wurtzite ZnO in P63mc, Cu–vacancy defect pair (CuZn–VZn), μ_tot(q = -1) = 2 μB, μ_tot(q = -2) = 1 μB, q = -1 in a metastable atomic configuration by DD-r2SCAN + one-dimensional multiphonon theory with HSE06 coupling (remark: the carrier changes its orbital on the way; from an extrapolated curve; such values missed their lab check badly, and real capture can be far faster) => σ_p(T = 300 K) for direct multiphonon capture of a hole at a defect of charge -2 4.5e-16 cm²
vitreous Ta2O5, reaction Ta-O + HCl → Ta-Cl + H-O of one molecule with one Ta-O bond, one bond selected for low E_TS, r = 1.89 Å, CN(attacked Ta) = 5 O, CN(leaving O) = 2 Ta, θ(Ta–O–Ta) = 160° by rev-vdW-DF2 on r2SCAN+rVV10 geometries (remark: the same calculation in r2SCAN+rVV10 missed its lab check on reaction energies; a learned potential made the glass; the search is unsure in glasses with a metal; the attacked bond doesn't fully break) => reaction energy relative to the gas-phase molecule and the pristine glass (negative = exothermic) 0.22 eV
amorphous In-Zn-O with In:Zn = 1:3, In atom (bonded to 6 O; 2.66 Å from the defect) at an O vacancy holding one H (charge -1; as H on metal; the missing O was bonded to 1 In and 3 Zn; nearest metals Zn at 1.3 Å, In at 2.0 Å, Zn at 2.1 Å, Zn at 2.3 Å and Zn at 3.1 Å) by DFT-r2SCAN (remark: such values missed their lab check, which had only other elements; a learned potential made the glass; it may ionize in a larger cell; metals trap two of the electrons, and in HSE06 such forms are almost never as stable as charge +1) => ¹¹⁵In quadrupole coupling C_Q (eQV_zz/h) -248 MHz, electric field gradient asymmetry parameter 0.84
HfO2(001) (monoclinic, fluorinated, bridging F: 7.6 nm⁻²), C atom (bonded to 2 H, O and C) of intact adsorbed EtOH, surface coverage 0.95 nm⁻² by r2SCAN+rVV10 (remark: one of several forms of this termination; the surface is metastable, as it has a lower form) => length of the C–H bond 1.09 Å, length of the C–O bond 1.45 Å, C–C bond length 1.51 Å, Δz above the uppermost heavy atom of the adsorbate-free surface 1.8 Å
hydrogen-terminated germanium (111) with one Ge-H bond per top-layer atom, etch step (*Ge)3GeH + N2O(g) → (*Ge)2GeH-O-*Ge + N2(g) (N2O inserting O into the Ge-Ge back bond), simulation box with 1.25 nm² in-plane area by r2SCAN+rVV10 => ΔE_ZPE, adsorbed reactant to TS -0.09 eV, ΔE_ZPE of the transition state vs. separated reactants -0.07 eV, ΔZPE for reactant adsorption 0.02 eV, zero-point contribution to ΔE_rxn from separated reactants to separated products -0.06 eV
AlF3, primary knock-on fluorine atom, α-AlF3, 2-fold coordinated by Al, 176-atom supercell at 0 K, recoil along [-0.74 -0.26 1 0.58], 97° from the nearest bond direction, impact parameter 0.1 Å to the F atom 2.9 Å ahead, single trajectory at 24.8 eV recoil energy by r2SCAN molecular dynamics => potential energy relative to the perfect crystal at 30.03 fs 10.45 eV, potential energy relative to the perfect crystal at 44.87 fs 15.00 eV, potential energy relative to the perfect crystal at 68.73 fs 15.26 eV, potential energy relative to the perfect crystal at 102.62 fs 15.39 eV, potential energy relative to the perfect crystal at 152.5 fs 13.48 eV, potential energy relative to the perfect crystal at 229.64 fs 11.47 eV
hydroxylated bixbyite In2O3(111), with 3.4 bridging OH per nm², surface In atom (bonded to 5 O; 1.5 Å below the adsorbate-free surface's top heavy atom) beside reacted Hf(NEtMe)4 (turned into C12H33HfN4 (with H from the slab, on O)), coverage 0.56 per nm² by r2SCAN on r2SCAN+rVV10 geometries (remark: other products may be lower) => initial-state Bader charge of In (no core hole) 1.86 e
beta-Si3N4, Ir interstitial (Ir(i)), charge -2, spin 1/2, about C3h symmetry, nucleus: Si with 4 N at 1.71 to 1.74 Å, 3.98 Å from the atom with the most spin, mean of 6 alike by r2SCAN on HSE06 geometries (remark: this charge is never the stable one) => integrated spin magnetization in the atom's Voronoi volume 0.002 electrons
cubic ZrC in Fm-3m, Fe diffusing by the vacancy mechanism, substitutional on the Zr site, paired with a Zr vacancy, chemical potentials limited by the elemental phases or spontaneous vacancy formation, competing compounds neglected by DFT-r2SCAN (remark: this method missed its lab check; a lower path may be missing; diffusion in real samples may be far faster) => Zr-rich activation energy for diffusion via equilibrium vacancies 9.64 eV, C-rich activation energy for diffusion via equilibrium vacancies 8.50 eV
Al5W in P6322, interstitial N next to a vacancy of Al, vacancy on the 2b Al site, in a hole beside the vacant site by DFT-r2SCAN (remark: probably only metastable against splitting into two defects) => point-defect relaxation volume from a 216-site supercell calculation 7.6 Å3, d_min(defect–Al) 1.80 Å, d(N–vac) 2.44 Å
amorphous mixed oxide of indium, gallium and zinc in the atomic proportions 5:1:3, In atom (with a share of the trapped electrons; neighbours O at 2.07, 2.17, 2.21 and 2.23 Å; nearest metal Zn at 3.04 Å; 1.83 Å from the defect) at an O vacancy with one H 3.8 Å away (charge -1; as H on metal; the missing O was bonded to 1 Ga and 2 Zn; the metals nearest to the vacant site are In at 1.6 Å, In at 1.8 Å, Zn at 1.9 Å, Zn at 3.5 Å and In at 3.6 Å) by DFT-r2SCAN (remark: a learned potential made the glass; it may ionize in a larger cell; metals trap two of the electrons, and in HSE06 such forms are almost never as stable as charge +1) => increase in s-electron count within the atomic sphere relative to the same atom without the defect 0.05
amorphous Ga-Zn-O with Ga:Zn = 5:1, O atom (bonded to 2 Ga and 1 Zn; 3.83 Å from the defect) at an O vacancy (charge 0; the missing O was bonded to 2 Ga and 1 Zn; nearest metals Zn at 1.6 Å, Ga at 1.7 Å, Ga at 1.7 Å, Ga at 3.2 Å and Ga at 3.7 Å) by DFT-r2SCAN (remark: not checked against measurements; a learned potential made the glass; with the core hole its sign may differ) => initial-state O 1s core-level binding energy shift relative to the O average in the defect-free film 0.19 eV, initial-state O 1s core-level shift (CLS) from the same atom's binding energy in the pristine structure 0.01 eV